orthorhombic Zn4SSe3 [No. 25]; GLLB-SC; mean electron effective mass 0.13 electron masses
triclinic Ta4Nb7 [No. 2], pressurized to 9 GPa; r2SCAN meta-GGA; density of states within about 0.4 eV of the Fermi level 1.308 states/eV per atom
monoclinic Rb2K2AgAuP2 [No. 6], +1.5% (010) biaxial strain; HSE06 hybrid DFT; theoretical smallest direct gap 1.744 eV; energy relative to the unstrained cell 1.702 meV/atom; mean in-plane stress, positive in tension 0.609 GPa
fcc argon, pressurized to 3 GPa; rVV10 (remark: doubtful); hole mass (harmonic mean over directions) 1.578 m_e
cubic K2CaPbI6 [No. 225]; HSE06 hybrid DFT; theoretical band gap 3.83 eV
rhombohedral In2B2Al3Sb7 [No. 160]; PET-OMat-S (machine-learned potential); lowest optical phonon at the zone centre (negative if imaginary) 23.57 cm⁻¹
rhombohedral Sr3Bi2O8 [No. 166]; DFT-LDA; theoretical smallest direct gap 1.282 eV
cubic MoCd6 [No. 225]; r2SCAN meta-GGA; volume 21.4 Å³ per atom
cubic LiLuNiPb [No. 216], +1.5% biaxial strain parallel to (001), zero out-of-plane strain; MS2; theoretical smallest direct gap 0.922 eV
cubic Pd6Cu2B [No. 225], +3% (001) biaxial strain; r2SCAN meta-GGA (remark: doubtful); energy relative to the unstrained cell 7.807 meV/atom
tetragonal SrCu2Ga2 [No. 129]; r2SCAN meta-GGA; density 6.254 g/cm³; mean distance to the nearest neighbour 2.647 Å; lattice constant a 4.270 Å; lattice constant c 10.31 Å; mean distance from the Cu site to its first shell of neighbours 2.502 Å
In5GaN5As [Cm], +2% biaxial strain in the (001) plane; r2SCAN meta-GGA; density of states within about 0.4 eV of the Fermi level 0.059 states/eV per atom; energy relative to the unstrained cell 7.211 meV/atom; mean in-plane stress, positive in tension 3.508 GPa